Calculated properties

PBEsol gives VMn2Ge (P4/mmm) (on the lattice of VMn2Si) a mean distance to the closest neighbouring atom of 2.428 Å and an average Ge-site bond length (8 nearest neighbors) of 2.428 Å.